DFT results

[r2SCAN+rVV10 shifted to the HSE06 gap] AuPSe3Sn (P-1, triclinic): calculated absorption threshold measured from the band-gap energy = 0.38 eV, threshold energy for direct absorption of 10 per micrometer = 1.90 eV, direct contribution to the absorption coefficient at 589 nm = 22 per μm, theoretical maximum power conversion efficiency of a 0.5 μm thick solar cell from direct absorption = 21.5 %
[r2SCAN+U+rVV10] CrI6MnTl (P312, trigonal): average volume per atom = 37.9 Å3/atom
[DFT (r2SCAN)] AgAuPd (C2/m, monoclinic): ε1 at 633 nm = -7.4, dielectric loss factor ε″ at 633 nm wavelength = 18
[r2SCAN+rVV10] VCl5 (P-1): minimum vanadium–chlorine bond distance d_min = 2.15 Å